formula, space group, case, theory, remark, result
m-HfO2, -, "Nb_Hf-Mg_Hf complex, charge 0, spin 1/2, about C1 symmetry, nucleus: O with 1 Mg at 2.17 Å and 2 Hf at 2.17 to 2.23 Å, with the most spin", r2SCAN on HSE06 geometries, this charge is never the stable one; in a test radical the isotropic part was over 25% off the all-electron value, ¹⁷O A_iso -89.5 MHz; anisotropic part b of the ¹⁷O hyperfine interaction (A∥ = a_iso + 2b) -115 MHz
Hf1 O4 Zr1, "Pc, no. 7", "N_O-N_O complex, polar orthorhombic phase, Hf and Zr in alternate (001) planes, charge +1, spin 1/2, on the O site with 1 Hf and 2 Zr at a mean 2.11 Å and the O site with 1 Hf and 2 Zr at a mean 2.11 Å, about C1 symmetry, nucleus: O with 2 Hf at 2.13 to 2.25 Å and 2 Zr at 2.13 to 2.26 Å, 3.13 Å from the atom with the most spin", DFT-HSE06, -, ¹⁷O A_iso -4.04 MHz; anisotropic part b of the ¹⁷O hyperfine interaction (A∥ = a_iso + 2b) -1.61 MHz; ¹⁷O quadrupolar coupling constant CQ -0.87 MHz; quadrupolar asymmetry parameter ηQ 0.35; net spin within the atom's Voronoi cell 0.006 electrons; PAW-sphere p spin population of the atom 0.005 electrons
alpha-Al2O3, -, "Rh_i, charge 0, spin 1/2, about C1 symmetry, nucleus: O with 3 Al at 1.82 to 1.93 Å and 1 Rh at 2.03 Å, 2.03 Å from the atom with the most spin", PBEsol on HSE06 geometries, -, ¹⁷O A_iso -26.2 MHz; anisotropic part b of the ¹⁷O hyperfine interaction (A∥ = a_iso + 2b) -10.7 MHz; ¹⁷O quadrupolar coupling constant CQ -2.94 MHz; net spin within the atom's Voronoi cell 0.059 electrons
cubic Y2O3, "Ia-3, no. 206", "N_O-N_O complex, charge +1, spin 1/2, about C2 symmetry, nucleus: O with 4 Y at 2.21 to 2.34 Å, 3.07 Å from the atom with the most spin, mean of 2 alike", DD-PBE0 on HSE06 geometries, -, ¹⁷O A_iso 0.63 MHz; anisotropic part b of the ¹⁷O hyperfine interaction (A∥ = a_iso + 2b) -0.18 MHz; ¹⁷O quadrupolar coupling constant CQ 0.57 MHz; net spin within the atom's Voronoi cell -0.001 electrons